First-principles data

PBEsol predicts that Sn substituting for Al in ScZnAlO4 [R3m] (1 in 4) (remark: doubtful) has a total magnetic moment per cell of 0.122 Bohr magnetons and a largest local magnetic moment (spin contribution) of 0.032 Bohr magnetons.

r2SCAN gives an isolated sheet of 4Hb-tantalum diselenide (1L) (remark: doubtful: it includes the strain energy of another functional's geometry) a ΔEf of -0.87 eV atom⁻¹.

PBEsol gives P substituting for O (site 2 of 4) in CdZn3O4 [P3m1] (1 in 16) a lattice parameter a of 3.328 Å, a unit cell dimension c of 11.08 Å, a doped-site bond distance d_avg, averaged over the 4 nearest neighbours of 2.242 Å and a relative change in volume per atom of 3.401 %.

PBEsol predicts that a (010) slab of marcasite-type nickel diantimonide (6.3 Å thick layer) has a work function Φ of 4.41 eV.

r2SCAN predicts that PdSe2 [Pa-3] has a density of states within about 0.4 eV of the Fermi energy of 0.542 states/eV per atom.

revPBE gives orthorhombic NbZrHfN₃ [Imm2, no. 44] (remark: doubtful: it includes the strain energy of another functional's geometry) a ΔEf of -1.54 eV atom⁻¹.

PBEsol predicts that orthorhombic Mo₃W [Cmmm, no. 65] has a density of states within about 0.2 eV of the Fermi energy of 0.579 states/eV per atom and an average vF of 7.354 10⁵ m/s.

PBE gives a (110) slab of tetragonal Au₄Cr [I4/m, no. 87] (13.8 Å thick layer) an average distance from each atom to its closest neighbor of 2.838 Å, a slab thickness between the outermost nuclei of 12.66 Å and a smallest interatomic separation of 2.777 Å.

PBE predicts that trigonal SnSi₃ [P3m1, no. 156] has a mean atomic volume of 24.0 A^3/atom.

PBEsol predicts that a (010) slab of monoclinic GaIn₂Sb₂As [Cm, no. 8] (6.7 Å thick layer) (remark: doubtful: it includes the strain energy of another functional's geometry) has a specific surface energy of 0.55 J m-2.

PET-OMat-S (machine-learned potential) gives a neutral H interstitial in Si2GeC [P-4m2] (32-atom cell, from the pure elements) an E_form of 0.58 eV.

PBEsol predicts that trigonal NiCo₂Ir [P3m1, no. 156] has a density of states within about 0.4 eV of the Fermi energy of 1.189 states/eV per atom, a degree of spin polarisation around EF of -33.37 % and a largest local magnetic moment (spin contribution) of 1.843 Bohr magnetons.

PBE predicts that Nb3W3C5 [Cm] has a ΔEf of -0.28 eV atom⁻¹.

PBE gives cubic Na₄ClF₃ [Pm-3m, no. 221] an incompressibility of 35 GPa.

PET-OMAD-S (machine-learned potential) gives substitutional Nb on the Ta site in rhombohedral TaYC₂ [R-3m, no. 166] (1 in every 7 substituted) an energy of substitution of 0.31 eV.

LDA predicts that Sb2SeTe2 [Pm] (remark: doubtful: it includes the strain energy of another functional's geometry) has a ΔEf of -0.18 eV atom⁻¹.